Simulation summary

- glassy InGaZnO4, In atom (neighbours O at 2.03, 2.08, 2.11 and 2.21 Å; nearest metal Ga at 2.95 Å; 2.33 Å from the defect) at an O vacancy (charge +1; the missing O was bonded to 1 In and 2 Ga; nearest metals Ga at 2.2 Å, In at 2.3 Å, Ga at 2.9 Å, In at 2.9 Å and Zn at 3.6 Å): HSE06 on r2SCAN geometries (remark: a learned potential made the glass; this form is never the stable one in HSE06) s-channel spin population in the atom's projector augmented-wave sphere 0.068 electrons, p spin population ρp inside the atom's PAW sphere 0.055 electrons, d-orbital spin population in the atom's PAW sphere 0.019 electrons